{"formula": "MgCd2SeTe2", "sg": "P3m1, trigonal", "case": "(11-20) slab, 8.9 Å thick film", "xc": "PBEsol+D3", "remark": "doubtful: it includes the strain energy of another functional's geometry", "surface energy γ [J/m^2]": 0.49}
{"formula": "FePtSi2", "sg": "P2_1, monoclinic", "case": "(001) slab, 4.7 Å thick film", "xc": "DFT-PBE", "remark": "doubtful: it includes the strain energy of another functional's geometry", "surface energy γ [J/m^2]": 1.01}
{"formula": "ZrVAs2Cl2", "sg": "Pm, monoclinic", "case": "free-standing 2D crystal, 2 monolayers", "xc": "DFT (LDA)", "remark": "doubtful", "vacuum work function [eV]": 5.19}
{"formula": "SrCeO3", "sg": "P3m1", "case": "neutral Cu interstitial, under -1.5% of biaxial strain in the (0001) plane (on the ordered crystal's own axes), 45-atom cell", "xc": "PBE0", "calculated widest DOS gap near the Fermi level EF [eV]": 1.632, "calculated E_LUMO − E_HOMO [eV]": 1.166, "total spin moment per cell [μB]": 1, "highest spin moment of any atom [μB]": 0.312}
{"formula": "Pt4NiPdSi3", "sg": "Pm, monoclinic", "xc": "AM05", "D(E) averaged from about 0.4 eV below to about 0.4 eV above EF [states/eV per atom]": 0.221, "alloy formation enthalpy from the Amm2 parent compounds Pt4Pd2Si3 and Pt4Ni2Si3 [meV atom⁻¹]": -5.739}
{"formula": "Mn3IrN", "sg": "R-3m, rhombohedral", "xc": "DFT (LDA)", "remark": "not the ground state", "total magnetic moment per atom [Bohr magnetons per atom]": 1.22}
{"formula": "LaY2BiSe4", "sg": "P4/mmm, tetragonal", "xc": "PET-OMat-S (machine-learned potential)", "Γ-point frequency of the computational cell's topmost phonon branch [cm⁻¹]": 193.4}
{"formula": "IrPt2PdSi4", "sg": "Pm, monoclinic", "case": "neutral Pd monovacancy (V_Pd), (001) biaxial strain ε = +2% (indexed on the ordered crystal's axes), 32 atoms per cell", "xc": "DFT-PBE", "mean outward relaxation of the nearest neighbours around the defect [Å]": -0.084, "maximum change in position of a host atom [Å]": 0.187}
{"formula": "antifluorite lithium sulphide", "case": "(111) slab, 6.6 Å thick film", "xc": "HSE03", "calculated band-gap energy [eV]": 4.16}
{"formula": "HfNF", "sg": "Pmn21", "case": "(100) surface, 8.3 Å film", "xc": "optB88-vdW", "electron affinity χ [eV]": 2.53}
{"formula": "HfWN2", "sg": "P-6m2, hexagonal", "case": "(11-20) slab, 4.4 Å thick film", "xc": "DFT-r2SCAN", "D(E) averaged from about 0.2 eV below to about 0.2 eV above EF [states/eV per atom]": 0.772}
{"formula": "PbCdSSe", "sg": "R3m", "xc": "DFT-PBE", "a-axis lattice constant [Å]": 4.147, "c [Å]": 20.30, "crystallographic density Dx [g/cm³]": 7.097, "nearest-neighbor distance averaged over all atoms [Å]": 2.868, "minimum nearest-neighbour distance [Å]": 2.786}
{"formula": "Ge5SiN8", "sg": "Pm", "case": "Al substituting for Ge (site 3 of 5), 10% Al", "xc": "mBJ", "calculated widest DOS gap near the Fermi level EF [eV]": 3.994, "calculated E_LUMO − E_HOMO [eV]": 0.000}
{"formula": "ordered WS0.5Se1.5", "sg": "C2/m, monoclinic", "xc": "HSE06@PBE", "calculated direct band gap [eV]": 1.799}
{"formula": "manganese monosulfide (MnS)", "sg": "R-3m, rhombohedral", "case": "S-site Cl (Cl_S), substituted fraction x = 1/14", "xc": "DFT (LDA)", "remark": "doubtful", "total spin moment per cell [μB]": 0.030, "highest spin moment of any atom [μB]": 4.313}
{"formula": "ordered GaAs0.5Sb0.5", "sg": "P3m1, trigonal", "case": "Sb-site Te (Te_Sb), substituted fraction x = 1/9", "xc": "PBE+D3(BJ)", "remark": "doubtful: it includes the strain energy of another functional's geometry", "substitutional energy [eV]": 0.02}